First-principles data

| Compound | Symmetry | Functional | Result | observed |
|---|---|---|---|---|
| hexagonal AgI | P6₃mc | r2SCAN+rVV10 | CBM effective mass 0.26 m₀ | AgI (phase not stated): electron mass = 0.53 m_e (weighted average over directions) |
| orthorhombic BaLaPd₂In₄ | Amm2 | r2SCAN | average volume per atom 25.3 Å3/atom | - |
| monoclinic CaUMo₄O₁₆ | P2/c | r2SCAN | elastic constant C46 0.8 GPa | - |
| monoclinic Ba₈PtGa₂ | C2/m | r2SCAN | average Bader volume of Ba 38.1 Å^3; average Bader volume of Pt 50.7 Å^3; average Bader volume of Ga 52.1 Å^3 | - |